Calculated properties

formula & case & method & remark & result \\
\hline
amorphous Al2O3 with 7.2 OH per nm² & Ta atom (in C16H41N4Ta; bonded to 4 N, and to O of the surface) of reacted Ta(NtBu)(NEt2)3 (turned into C16H41N4Ta (with H2 from the slab, on O)), coverage 0.45 per nm² & HSE06 ΔSCF on r2SCAN+rVV10 geometries & its lab check passed, but had no case like this; one small patch, and a learned potential made the glass; the surface is metastable, as it has a lower form; its calibration, in a metal, may not carry over; other products may be lower; less sure for a transition metal in a compound & binding energy E$_{b}$ of the tantalum 4f7/2 level with respect to the vacuum level of the surface without adsorbates (calibrated to one measured line) 29.51 eV \\
clean c-TaN(100) with a distorted structure & surface Ta atom (bonded to 5 N, and to Ga of the adsorbate; 0.7 Å below the adsorbate-free surface's top heavy atom) beside reacted GaCl3 (split into Cl2Ga (on Ta) and Cl (on Ta)), surface concentration Γ = 0.65 nm⁻² & RPBE ΔSCF on r2SCAN+rVV10 geometries & its lab check passed, but had no case like this; the thin slab distorts; the surface is metastable, as it has a lower form; the slab is probably too thin, so it may be 0.4 eV off; its calibration, in a metal, may not carry over; other products may be lower & BE(Ta 4f7/2) relative to the Fermi edge with single-line experimental calibration 23.54 eV \\
clean Ta(110) surface & surface Ta atom (bonded to 10 Ta, and to 2 Cl and Si of the adsorbate; 0.2 Å above the adsorbate-free surface's top heavy atom; one of 3 alike) beside reacted Si2Cl6 (split into ClSi (on Ta), 5 × Cl (on Ta) and Si (on Ta)), surface concentration Γ = 0.81 nm⁻² & RPBE ΔSCF on r2SCAN+rVV10 geometries & its lab check passed, but had no case like this; other products may be lower & BE(Ta 4f7/2) relative to the Fermi edge with single-line experimental calibration 22.38 eV; Ta 4f7/2 binding energy shift relative to the substrate peak 0.81 eV \\